Computed values

When Mo(NH2)Cl* → Mo(NH2)* + Cl* on the Mo/N-terminated β-Mo2N(001) surface is calculated with r2SCAN+rVV10//rev-vdW-DF2 (remark: the same calculation in rev-vdW-DF2 missed its lab check; the program warned about an electronic state), the energy barrier for the surface reaction from the adsorbed initial state is 0.66 eV.

We ran RPBE//rev-vdW-DF2 on the elementary step CH2NCH* + * → CH2N* + CH* on Si-terminated TaSi2(10-12) (remark: the surface itself rearranges; the barrier may be far too high, as the path may not begin at the reactant's lowest pose) and found that its energy barrier for the surface reaction from the adsorbed initial state is 1.05 eV.

We ran rev-vdW-DF2 on the reaction CH3CHCHC* → CH2CHCHC* + H* on Rh(111) (remark: this method missed its lab check) and found that its energy barrier for the surface reaction from the adsorbed initial state is 0.42 eV.

When the reaction Ru(cyclo[CCHCHCHCHCH])(chd)* → Ru(chd)* + cyclo[CCHCHCHCHCH]* on Ru(0001) (chd: 1,3-cyclohexadiene) is calculated with RPBE//rev-vdW-DF2, the energy barrier for the surface reaction from the adsorbed initial state is 0.45 eV.

When Si atom transfer from adsorbed SiCHCH2 to the Al-terminated θ-CuAl2(001) surface, leaving CH2CH* is calculated with RPBE//rev-vdW-DF2 (remark: the surface itself rearranges), the energy barrier for the surface reaction from the adsorbed initial state is 0.61 eV.

When the reaction BH3* → BH2* + H* on Mo(110) precovered with 8.9 Cl per nm² (1.12 nm² cell) is calculated with RPBE//rev-vdW-DF2 (remark: the layer rearranges into a higher form than its reference, and a lower one may exist), the energy barrier for the surface reaction from the adsorbed initial state is 0.28 eV and the activation energy of the reverse reaction from the separately adsorbed products is 0.42 eV.

We ran optB88-vdW//rev-vdW-DF2 on the reaction Ir(cyclo[CH2CHCHCHCHCH])(MeCp)* → Ir(MeCp)* + cyclo[CH2CHCHCHCHCH]* on Ir(211) (remark: the same calculation in rev-vdW-DF2 missed its lab check; a pose with a barely broken bond is lower; an earlier saddle may be higher; the top lies below the separated reactants or products) and found that its energy barrier for the surface reaction from the adsorbed initial state is -0.04 eV.

We ran RPBE//rev-vdW-DF2 on the surface reaction BHN(C(CH3)(NCH(CH3)2))(CH(CH3)2)(ads) → BN(C(CH3)(NCH(CH3)2))(CH(CH3)2)(ads) + H(ads) on Cu(111) and found that its energy barrier for the surface reaction from the adsorbed initial state is 0.29 eV.

When the reaction SiCl2I* → SiClI* + Cl* on Si-terminated CoSi2(111) is calculated with r2SCAN+rVV10//rev-vdW-DF2 (remark: the same calculation in rev-vdW-DF2 missed its lab check), the energy barrier for the surface reaction from the adsorbed initial state is 0.27 eV.

When *CH3CHCH → *CH3CCH + *H on the Hf/N-terminated HfN(100) facet is calculated with rev-vdW-DF2 (remark: this method missed its lab check; the program warned about an electronic state), the energy barrier for the surface reaction from the adsorbed initial state is 1.02 eV.

We ran optB88-vdW//rev-vdW-DF2 on the reaction Ti(C2H5)CpCl2* → Ti(C2H4)CpCl2* + H* on Al-terminated γ-TiAl(110) (remark: the same calculation in rev-vdW-DF2 missed its lab check; the barrier may be too low, as DFT didn't follow the whole path; the barrier may be far too high, as the path may not begin at the reactant's lowest pose) and found that its energy barrier for the surface reaction from the adsorbed initial state is 0.99 eV.

When the reaction Ni(CH2CHCH2)* → Ni(CH2CCH2)* + H* on Si-terminated NiSi2(111) is calculated with r2SCAN+rVV10//rev-vdW-DF2 (remark: the same calculation in rev-vdW-DF2 missed its lab check; the barrier may be too low, as DFT didn't follow the whole path), the energy barrier for the surface reaction from the adsorbed initial state is 1.83 eV.